| formula | space group | case | functional | remark | result | expt. |
|---|---|---|---|---|---|---|
| ordered Ta0.5Nb0.5C | P-6m2, #187 | (11-20) facet, 4.5 Å film | DFT (PBE) | - | work function φ 3.96 eV | - |
| 2H-aluminum monophosphide | - | (11-20) facet, 5.8 Å film | hybrid DFT (HSE06) | - | theoretical minimum direct band gap 2.266 eV | bulk AlP (zincblende, F-43m): smallest direct gap 3.62 eV (300 K, excitonic gap, photoluminescence) |
| Al3InAsSb3 | R3m | - | DFT (PBEsol) | - | bulk modulus K 54 GPa | - |
| GaAlS3 | C2/m, #12 | (001) facet, 6.9 Å film | HSE06@PBE | - | EA 4.49 eV | - |
| NaY2ScS4 | C2/m, #12 | - | vdW-DF-cx | - | DOS near E_F (about ±0.2 eV) 0.347 states/eV per atom | - |
| L12 MnNi3 | - | (111) facet, 8.1 Å film | DFT (LDA) | - | net spin moment 1.15 μB/atom | - |
| GaBAl10N12 | P1, #1 | - | PBE0 | doubtful: it includes the strain energy of another functional's geometry | enthalpy of mixing ΔH_mix from the Cm end members GaAl5N6 and BAl5N6 12.42 meV atom⁻¹ | - |
| YLuSc2O6 | R3, #146 | - | DFT (PBEsol) | doubtful | hole conductivity effective mass (directional harmonic mean) 1.903 m₀ | - |
| nickel trialuminide | R-3m, #166 | (11-20) facet, 8.6 Å film | DFT (PBE) | - | work function φ 4.17 eV | - |
| InGa4Al3Sb4As4 | Pm | - | PBEsol+D3(BJ) | doubtful: the gap is so narrow that the bands may be crossed or inverted | theoretical VBM–CBM gap 0.04 eV | - |
| NaSbO2 | C2/c | (001) surface, 8.7 Å film | DFT (r2SCAN) | - | EA 2.57 eV | - |
| MgCdTe2 | P3m1 | - | DFT (PBEsol) | - | volume 33.6 Å^3/atom | - |
| ordered Zr0.25Hf0.75O2 | C222, #21 | - | DFT (PBE) | - | electron effective mass m* 0.65 m₀ | - |
| MnP-type nickel monogermanide | - | (100) facet, 10.8 Å film | DFT (PBE) | - | average nearest-neighbor distance 2.374 Å; geometric slab thickness excluding atomic radii 10.05 Å; shortest interatomic distance 2.336 Å | - |
| ordered Hf0.25Zr0.75O2 | I-42m, #121 | Zr_i (q = 0) defect, 24-atom cell, from the pure elements | SevenNet-0+D3(BJ) (machine-learned potential) | - | E_form 3.84 eV | - |
| Ti2InC MAX phase | - | V_C (q = 0) defect, 32-atom cell | DFT (PBE) | - | DOS near E_F (about ±0.4 eV) 0.495 states/eV per atom | - |
| ordered Hf0.5Ti0.5O2 | I-4m2, #119 | Nb_Ti defect, under -1.6% of biaxial strain in the (001) plane, 1 in 5 | PBE+U | doubtful | total magnetization of the cell 0.125 μ_B; largest local magnetic moment (spin contribution) 0.031 μ_B | - |
| LiMg14Zr | Amm2 | neutral Mg vacancy (site 2 of 7), 32-atom cell, from the pure elements | rev-vdW-DF2 | doubtful: it includes the strain energy of another functional's geometry | E_form 0.87 eV | - |
| ZrV | Pm-3m | - | DFT (r2SCAN) | doubtful: it includes the strain energy of another functional's geometry | mixing enthalpy (reference states: V and Zr, both in space group Im-3m) -50.96 meV atom⁻¹ | - |
| chalcopyrite Ga0.5Al0.5P | - | (110) facet, 3.9 Å film | PET-OMat-S (machine-learned potential) | - | specific surface energy 0.65 J/m² | - |
| ordered Mg0.25Cd0.5Zn0.25S | P3m1, #156 | V_Zn (q = 0) defect, under +0.5% of biaxial strain in the (0001) plane, 32-atom cell, from the pure elements | SevenNet-0 (machine-learned potential) | - | E_form 3.54 eV | - |
| rock-salt magnesium telluride | - | (001) facet, 14.9 Å film | DFT (r2SCAN) | - | average nearest-neighbor distance 2.910 Å; geometric slab thickness excluding atomic radii 12.14 Å; shortest interatomic distance 2.819 Å | - |
| TiPtSe2Te2 | Cm | sheet, 1 layer | DFT (LDA) | - | DOS near E_F (about ±0.2 eV) 0.210 states/eV per atom | - |
| MnCo | P-6m2 | (11-20) surface, 7.3 Å film | DFT (LDA) | doubtful | work function φ 4.10 eV | - |